Simulation summary

| Crystal | Case | Theory | Remark | Result |
|---|---|---|---|---|
| an isolated pair of neutral Ir and Bi atoms | lowest electronic state found, spin-unrestricted | scalar-relativistic LDA | unlike r2SCAN's | net number of unpaired electrons at 0.5 Å 2; net number of unpaired electrons at 2.4 Å 0.00 |
| an isolated pair of neutral O and Ru atoms | lowest electronic state found, spin-unrestricted | scalar-relativistic Hartree-Fock | unlike r2SCAN's | net number of unpaired electrons at 0.7 Å 2; net number of unpaired electrons at 1.2 Å 2; net number of unpaired electrons at 1.4 Å 4 |